Calculated properties

monoclinic Y2CoInGa (Cm, monoclinic) by PET-OMat-S (machine-learned potential) (remark: doubtful: the cell and its end members may not have kept one structure) -> enthalpy of mixing ΔH_mix from the C2/m end members Y2CoGa2 and Y2CoIn2 27.35 meV atom⁻¹